First-principles data

compound	system	functional	remark	result
amorphous Ga2O3	O atom (bonded to 3 Ga; 1.73 Å from the defect) at interstitial H (charge +1; as a hydroxyl; nearest metals Ga at 2.4 Å, Ga at 2.5 Å, Ga at 2.5 Å, Ga at 2.7 Å and Ga at 2.8 Å)	LAK on r2SCAN geometries	such values missed their lab check; a learned potential made the glass	C_Q(¹⁷O) 5.05 MHz
amorphous indium zinc oxide with an atomic In:Zn ratio of 1:1	O atom (bonded to 2 In and 2 Zn at 1.93 to 2.30 Å), defect-free, quenched sample 1	r2SCAN	such values missed their lab check; a learned potential made the glass; the sign means little, as η is near 1	C_Q(¹⁷O) 1.22 MHz; quadrupolar asymmetry parameter η<sub>Q</sub> 0.97
a-In–Ga–Zn–O with cation ratio In:Ga:Zn = 2:1:3	O atom (bonded to 1 In, 1 Ga and 2 Zn; 2.65 Å from the defect) at an O vacancy holding one H (charge -1; as H on metal; the missing O was bonded to 1 In, 2 Ga and 1 Zn; nearest metals Ga at 1.3 Å, In at 1.7 Å, Zn at 2.7 Å, Ga at 3.1 Å and Zn at 3.3 Å)	LAK on r2SCAN geometries	such values missed their lab check; a learned potential made the glass; metals trap two of the electrons, and in HSE06 such forms are almost never as stable as charge +1; the sign means little, as η is near 1	C_Q(¹⁷O) -3.07 MHz
a-In–Ga–Zn–O with cation ratio In:Ga:Zn = 1:3:2	O atom (bonded to 1 In and 2 Zn; 3.81 Å from the defect) at an O vacancy holding one H (charge +1; as H on metal; the missing O was bonded to 2 Ga and 1 Zn; nearest metals Ga at 1.9 Å, Zn at 1.9 Å, Ga at 2.4 Å, Ga at 3.7 Å and Zn at 3.9 Å)	LAK on r2SCAN geometries	such values missed their lab check; a learned potential made the glass	C_Q(¹⁷O) 3.86 MHz